Computed values

otherwise hydrogen-terminated Si(001) 2x1 surface, reaction Cl* + H* → HCl(g) (recombinative desorption) at neighbouring atoms of two dimers in one row (Si-Cl and C-H), 2.36 nm² cell by RPBE//r2SCAN+rVV10 (remark: not checked against measurements; other bonds change too; the surface rearranged as it relaxed) -> reaction energy (to the separated products) 3.16 eV, reaction energy (to the adsorbed products, before desorption) 3.21 eV, desorption energy of the gaseous product -0.05 eV
gaseous Ir(PF3)2⁻, anion of: bis(trifluorophosphine)iridium by ωB97M-V//ωB97X-D3(BJ) -> ground-state spin multiplicity 1
Si at the Σ11 (332)[1-10] symmetric tilt grain boundary in bcc Mo, 1.07 solute atoms per nm² by RPBE (remark: the same calculation in r2SCAN missed its lab check) -> segregation energy from its most stable site in bulk Mo (negative if bound) (most stable site) -0.57 eV
tetragonal HfO$_2$ (P42/nmc) doped with nitrogen on 3.12% of the anion sites, charge-balanced by oxygen vacancies on 1.56% of the O sites, clamped to the polar phase's (111) plane at +2% biaxial strain, in its own lowest orientation, Hf32O61N2 cell by DFT-PBEsol (remark: not checked against measurements; the tetragonal cell is distorted, and is tetragonal only on average) -> shortest edge of the pseudocubic cell 5.067 Å, middle edge of the pseudocubic cell 5.101 Å, longest edge of the pseudocubic cell 5.175 Å
SiHMe3 adsorbed on bare InP(110), coverage 0.68 per nm², intact by r2SCAN+rVV10 -> shortest bond from adsorbate H to surface In 2.13 Å, largest change in Si-H bond length on adsorption 0.043 Å, largest change in Si-C bond length on adsorption -0.011 Å
SiF adlayer on Si-terminated Mo$_5$Si$_3$(110), 1.01 nm² cell by rev-vdW-DF2 (remark: at best metastable in rev-vdW-DF2) -> work function (10.9 per nm²) 6.32 eV, mean Bader charge per adsorbate (10.9 per nm²) -0.02 e, work function (12.9 per nm²) 6.70 eV, mean Bader charge per adsorbate (12.9 per nm²) 0.00 e
NH$_2$/NH$_3$-terminated AlN(0001) (3:1, one adsorbate on each top Al atom), F atom (in HF, which has no bond to the surface; bonded to H; donating an H bond to F) of reacted F2 (split into HF (with H from the slab, with no bond to the surface) and F (on Al)), coverage 1.00 per nm² by PBEsol ΔSCF on r2SCAN+rVV10 geometries (remark: not checked against measurements; the slab has an unscreened polarization field; other products may be lower) -> core-level F 1s binding-energy shift (relative to F bonded to F in gaseous F2) -6.25 eV
reaction SiN(CH3)2* → N(CH3)2* + Si* on Si-terminated IrSi(011) (axes b < a < c) by rev-vdW-DF2 (remark: not checked against measurements) -> reaction energy (each species adsorbed separately) 0.11 eV
polar orthorhombic (Pca21) ZrO$_2$ with Sn on 18.8% of the cation sites, stress-free, one quasi-random Zr26Sn6O64 cell by r2SCAN+rVV10 (remark: not checked against measurements; uncertain, as one strain is very soft) -> Hill bulk modulus 142 GPa, Hill shear modulus 94 GPa
Si dangling bond (backed by two O and one Si) with added SH near the interface of SiO2 on Si(110), 1.4 Å into the amorphous SiO2 from interface 1 by DFT-HSE06 (remark: one site in one model) -> net spin moment (charge state 0) 0.00 μB
low quartz (silica), substitutional S impurity at the O site neighboring a substitutional Ga impurity at the Si site, charge +1, atom: Ga with 3 O at 1.75 to 2.06 Å and 1 S at 2.34 Å, part of the defect by PBEsol ΔSCF on r2SCAN geometries (remark: such values missed their lab check, which had only other elements) -> core-level Ga 2p binding-energy shift (relative to Ga on Si's site at charge -1) 3.03 eV
a single Cu adatom on two layers of pseudomorphic Ni on Cu(100) by transition-state theory on PBEsol (remark: not checked against measurements; the added element's arrangement is assumed) -> rate per path of hopping in the easiest direction (25 °C) 43 s⁻¹, rate per path of hopping in the easiest direction (100 °C) 6700 s⁻¹, rate per path of hopping in the easiest direction (250 °C) 2.1e+06 s⁻¹, rate per path of hopping in the easiest direction (400 °C) 5.2e+07 s⁻¹
aluminum antimonide (#216), intrinsic-type stacking fault on the (111) plane, under 3% compressive strain along the plane's normal, counting the work against that constant stress by HSE06 on r2SCAN geometries (remark: not checked against measurements) -> fault energy 39.4 mJ/m²
amorphous InGaZnO_x (In/Ga/Zn molar ratio 5/1/6), O atom (bonded to 1 In and 3 Zn at 1.98 to 2.17 Å), defect-free, quenched sample 2 by DFT-r2SCAN (remark: such values missed their lab check; a learned potential made the glass) -> quadrupole coupling C_Q of ¹⁷O -5.00 MHz, field-gradient asymmetry η 0.23
amorphous In-Ga-Zn oxide (In:Ga:Zn = 2:3:1), In atom (neighbours O at 2.11, 2.12, 2.16, 2.16 and 2.21 Å; nearest metal Ga at 3.02 Å; 2.36 Å from the defect) at an O vacancy holding two H (charge +1; as H2; the missing O was bonded to 1 In, 2 Ga and 1 Zn; nearest metals Ga at 2.1 Å, Ga at 2.3 Å, In at 2.4 Å, Zn at 2.8 Å and Ga at 3.4 Å) by LAK on r2SCAN geometries (remark: not checked against measurements; a learned potential made the glass; the isotropic part lacks core polarization; this form is never the stable one in HSE06) -> isotropic ¹¹⁵In hyperfine coupling 396 MHz, principal ¹¹⁵In hyperfine value (smallest in size) 373 MHz, principal ¹¹⁵In hyperfine value (middle in size) 373 MHz, principal ¹¹⁵In hyperfine value (largest in size) 441 MHz
m-HfO$_2$ (010) slab in vacuum (P21/c, 2 cation layers), bare by PBEsol on r2SCAN+rVV10 geometries (remark: not checked against measurements; it may have no barrier to the lower form; only metastable) -> surface energy (mean of both faces) 2.19 J/m², energy relative to the bulk monoclinic (P21/c) phase 1804.6 meV per cation, magnitude of the difference between its faces' vacuum levels 0.01 eV
a 4-atom Rh cluster on monolayer WS2, unreacted with the surface by HSE06+D3(BJ)//r2SCAN+rVV10 (remark: the same calculation in r2SCAN+rVV10 missed its lab check) -> energy of the heaped or upright form less the flat-lying form -0.49 eV
gas-phase dissociation AsH2(NHMe)⁺ → AsH(NHMe)⁺ + H by ωB97M-V//ωB97X-D3(BJ) (remark: not checked against measurements) -> dissociation energy at 0 K 1.65 eV
FeB-type hafnium monosilicide, (100) top surface, current in that plane and perpendicular to [010], single crystal with fully diffuse surfaces by r2SCAN + a Boltzmann size-effect model (remark: not checked against measurements; its bulk resistivity comes from a calculation that missed its lab check) -> thin-film resistivity at 295 K (5 nm thick) 45.0 μΩ cm, thin-film resistivity at 295 K (10 nm thick) 32.6 μΩ cm, thin-film resistivity at 295 K (20 nm thick) 25.6 μΩ cm
amorphous InGaZnO_x (In/Ga/Zn molar ratio 1/2/1), O atom (bonded to 2 Ga and 1 Zn; 3.23 Å from the defect) at interstitial H (charge +1; as a hydroxyl; nearest metals In at 2.7 Å, Ga at 2.9 Å, In at 2.9 Å, Ga at 3.2 Å and Ga at 3.3 Å) by DFT-r2SCAN (remark: such values missed their lab check; a learned potential made the glass; includes a lasting rearrangement of the glass) -> quadrupole coupling C_Q of ¹⁷O 5.78 MHz, field-gradient asymmetry η 0.79
Mg-doped m-Hf$_{0.5}$Zr$_{0.5}$O$_2$ (P21/c), 6.25 cat% Mg, with 3.12% compensating O vacancies, clamped to the polar phase's (001) plane at 0% biaxial strain, in its own lowest orientation, one quasi-random Hf15Zr15Mg2O62 cell by r2SCAN+rVV10 -> volume per cation site 34.37 Å³, mean in-plane stress (positive if tensile) -0.7 GPa
isolated neutral Li–Ta atom pair, lowest electronic state found, relative to the separate atoms by scalar-relativistic CCSD(T) (remark: not checked against measurements) -> interaction energy (0.125 Å apart) 9206.2 eV, interaction energy (0.15 Å apart) 6572.5 eV, interaction energy (0.2 Å apart) 3632.4 eV, interaction energy (0.25 Å apart) 2196.1 eV, interaction energy (0.3 Å apart) 1428.4 eV, interaction energy (0.35 Å apart) 976.0 eV
the gas-phase oxidative addition CoCp(CO) + HCl → CoHCpCl(CO) by PBE0-D3(BJ)//ωB97X-D3(BJ) (remark: the same calculation in ωB97M-V missed its lab check on activation energies) -> activation enthalpy at 298 K (from separated reactants, triplet path) 33.0 kJ/mol
antipolar o-Hf$_{0.5}$Zr$_{0.5}$O$_2$ (Pbca) with Te substituted at 6.25% of the cation sites, stress-free, one quasi-random Hf15Zr15Te2O64 cell by HSE06 on r2SCAN+rVV10 geometries (remark: not checked against measurements) -> computed band gap (counting any defect levels) 4.38 eV